DFT results

r²SCAN+rVV10 predicts that KP$_2$Po (space group P2$_1$/m, monoclinic) has a mean Bader basin volume (K) of 21.9 Å³, a mean Bader basin volume (P) of 22.9 Å³ and a mean Bader basin volume (Po) of 49.4 Å³.
DFT-r2SCAN gives ScCuZn$_2$ (space group F-43m, cubic) a mean Bader basin volume (Sc) of 10.8 Å³, a mean Bader basin volume (Cu) of 16.7 Å³ and a mean Bader basin volume (Zn) of 16.1 Å³.